Computed values

B2AsP [#115]
functional: HSE
calculated lowest direct bandgap: 1.71 eV
calculated fundamental gap including spin–orbit effects: 1.56 eV

Ta4C5 [#87], (001)-oriented surface
functional: r²SCAN
surface energy γ: 1.56 J/m²

LuCs3As2 [#72]
functional: r²SCAN
calculated band gap: 0.91 eV

Sc16CsN16 [#65]
functional: r²SCAN
V/N: 13.7 Å³ per atom

Ir2BeSi [P4/mmm], interstitial H
functional: r²SCAN
H binding energy (one added atom): -1.69 eV
volume occupied by a single inserted H atom: 4.5 Å3
change in total magnetization of the cell upon insertion of one H atom: 0.00 Bohr magnetons

Cu2ZnGeSe2S2 [Pmn21]
functional: DD-RSH-CAM with spin-orbit coupling
calculated smallest vertical gap relative to the band gap E_g, both from DD-RSH-CAM: 0.00 eV

Al2ZnO4 spinel [#227]
functional: r²SCAN
heat of formation: -2.90 eV/atom
experiment: formation enthalpy -493.6 kcal/mol (gahnite, 298 K)

MgAs2 [#98]
functional: HSE
calculated band gap: 1.50 eV

AlInO3 [#62]
functional: HSE06 with spin-orbit coupling
minimum direct gap minus fundamental gap from HSE06 with spin-orbit coupling: 0.02 eV
HSE06 band gap reduction due to spin-orbit coupling: 0.00 eV

Au4Ti3C2 [#194], (0001)-oriented surface
functional: r²SCAN
surface energy γ: 0.55 J/m²

Sc2Ni7O10 [#2], ion: Cu, by: interstitial, directions: 1
functional: a search for hops corrected in HSE06 (with a learned potential, which alone relaxed some or all structures)
lowest barrier to long-range interstitial Cu migration with the HSE06 hybrid functional: 4.17 eV

Os5Ta2GeB2 [#127], (210)-oriented surface
functional: r²SCAN
surface energy γ: 3.04 J/m²

MgBa2S3 [#62]
functional: r²SCAN+rVV10
total magnetic moment per atom: 0.00 μ_B/atom

Hf2CS2 [P-3m1]
functional: r²SCAN
V/N: 18.6 Å³ per atom

InGeAsO6 [#150]
functional: DD-r²SCANH with spin-orbit coupling
E_g^dir − E_g (DD-r2SCANH): 0.00 eV

RhCu2Be3 [P4/mmm]
functional: r²SCAN
heat of formation: -0.31 eV/atom

AlRu6Ti3Si2 [#70]
functional: r²SCAN
bulk modulus B: 252 GPa

orthorhombic perovskite InYO3
functional: G₀W₀@r²SCAN (with r²SCAN's spin-orbit coupling added)
calculated E_g^dir (G0W0+SOC): 4.73 eV
calculated energy difference between the lowest direct and fundamental quasiparticle gaps (G₀W₀ including spin–orbit coupling): 0.00 eV

FeO(OH) [P-1]
functional: r²SCAN+U
heat of formation: -1.42 eV/atom
experiment: FeO(OH) (α, goethite, Pnma): formation enthalpy -133.6 kcal/mol, or -1.448 eV/atom

Li9Ta11N16 [R-3m]
functional: r²SCAN
bulk modulus B: 197 GPa

Ti5N6 [#67]
functional: GGA-PBEsol
total magnetic moment per atom: 0.00 μ_B/atom

KS9 [#5]
functional: r²SCAN+rVV10
V/N: 27.4 Å³ per atom

wolframite-type MoMgO4, (010)-oriented surface
functional: r²SCAN
valence band maximum below the vacuum level: 7.18 eV

Sc2MnLi2O5 [#12]
functional: r²SCAN+U
theoretical density: 3.89 g/cm³
formation energy ΔE_cp relative to the most competing phases: 30 meV atom⁻¹